| crystal | space group | system | method | work function φ [eV] |
|---|---|---|---|---|
| Th2NSbO | I-4m2 | (100) face, slab thickness = 8.0 Å | r²SCAN | 2.92 |